Calculated properties

r²SCAN run on Ti at the Σ11 STGB (boundary plane (332), tilt axis [1-10]) in fcc Al, substitutional solute on the Al site, 0.89 atoms nm⁻² finished: min. Ti-Al interatomic distance, d_min = 2.72 Å, GB expansion along the plane normal, referenced to the clean GB = -0.03 Å